Simulation summary

r2SCAN meta-GGA gives NaCa2HSiO4 in P21, #4 a cell volume per atom of 14.2 Å³ per atom.

r2SCAN meta-GGA gives NaBiMgIrO6 in P21 an E_form of -1.54 eV atom⁻¹.